GaPN2 (space group P21) | AMSET (r2SCAN's bands fitted to HSE06's, with spin-orbit coupling) | p-type carrier mobility at 300 K computed with AMSET 161 cm² V⁻¹ s⁻¹ | AMSET-predicted Seebeck coefficient α at n_h = 10¹⁹ cm⁻³ and T = 300 K 215 μV/K | electrical conductivity σ computed with AMSET for 10¹⁹ cm⁻³ hole doping at 300 K 119 S/cm | hole mobility μ_h at 300 K along the second-highest-mobility axis (AMSET) 63 cm² V⁻¹ s⁻¹ | μ_p from AMSET at 300 K and 10¹⁹ holes/cm³ 74 cm² V⁻¹ s⁻¹ | 1/τ_POP (holes, pure crystal, 300 K) 20.9 per ps
Ti2PbBaO6 (space group P4mm), temperature: 300, bands: hse06, carriers: holes, doping: 19 | AMSET (r2SCAN's bands fitted to HSE06's, with spin-orbit coupling) | p-type carrier mobility at 300 K computed with AMSET 54 cm² V⁻¹ s⁻¹ | hole mobility μ_h at 300 K along the second-highest-mobility axis (AMSET) 65 cm² V⁻¹ s⁻¹ | POP share of the total hole scattering rate at 300 K (pure crystal) 77 % | 1/τ_POP (holes, pure crystal, 300 K) 42.0 per ps | μ_p from AMSET at 300 K and 10¹⁹ holes/cm³ 82 cm² V⁻¹ s⁻¹ | electrical conductivity σ computed with AMSET for 10¹⁹ cm⁻³ hole doping at 300 K 131 S/cm
AlAgTe2 (space group P-4m2), temperature: 300, carriers: holes, doping: 19 | AMSET in r2SCAN with spin-orbit coupling | p-type carrier mobility at 300 K computed with AMSET 165 cm² V⁻¹ s⁻¹ | AMSET-predicted Seebeck coefficient α at n_h = 10¹⁹ cm⁻³ and T = 300 K 197 μV/K
Sn2Cs2O3 (space group R-3m), temperature: 300, carriers: holes, doping: 19 | AMSET in r2SCAN with spin-orbit coupling | p-type carrier mobility at 300 K computed with AMSET 45 cm² V⁻¹ s⁻¹ | AMSET-predicted Seebeck coefficient α at n_h = 10¹⁹ cm⁻³ and T = 300 K 149 μV/K | peak thermoelectric power factor (PF) for holes calculated with AMSET at 300 K 3.4 μW/(cm K²)